DFT results

Calculations on the barium strontium sulfide BaSr3S4 [Cmmm] with DFT-r2SCAN yield a calculated band gap of 2.77 eV.
Calculations on the Hf-Sn compound HfSn2 [I4/mmm] (constrained to the NbSn2 lattice) with HISS yield a calculated band gap of 0.00 eV.
Calculations on the Mg-Nb-Rh compound MgNbRh2 [P4/mmm] with DFT-HSE06 yield a calculated band gap of 0.00 eV.
With evGW0@PBEsol, we obtain for the calcium magnesium selenide CaMg3Se4 [Cm] (under 1 GPa) a calculated band gap of 3.18 eV.
Calculations on MAX-phase GaNb2C (+1.2% biaxial strain parallel to (11-20)) with DFT-r2SCAN yield a calculated band gap of 0.00 eV.
Calculations on the Mg-La-Zn-Al compound Mg3La3Zn2Al [P-62m] with HSEsol yield a calculated band gap of 0.00 eV.
Calculations on Sn2Pb2Se2STe [Cm] (+3% biaxial strain parallel to (001)) with DFT-HSE06 yield a calculated band gap of 0.55 eV.
Calculations on Mg2CdZnTe4 [Pmm2] with GW (G0W0 from HSE06) yield a calculated band gap of 2.86 eV.
Calculations on PbSTe [P6_3mc] (constrained to the SnSTe lattice) with HSEsol yield a calculated band gap of 0.00 eV.
Calculations on NaAg2AsSe4 [I-4] with HSEsol yield a calculated band gap of 1.22 eV.
Calculations on the cesium potassium zinc phosphide Cs2K2ZnP2 [R-3m] with DD-r2SCANH yield a calculated band gap of 2.22 eV.
Calculations on Cd2STe [I4_1/amd] with DFT-HSE06 yield a calculated band gap of 0.00 eV.
Calculations on HfHgCuNaSSe3 [P1] with DFT-HSE06 yield a calculated band gap of 1.41 eV.
With r2SCAN+D3(BJ), we obtain for the cadmium mercury sulfide Cd3Hg2S5 [R3m] (uniaxial [0001] strain of -2%) a calculated band gap of 0.59 eV.
Calculations on Ca2ZnAl3 [R-3m] with r2SCAN+SOC yield a calculated band gap of 0.00 eV.
Calculations on the Hf-Ti-Mo-Cu compound HfTiMoCu [Imm2] with DFT-r2SCAN yield a calculated band gap of 0.00 eV.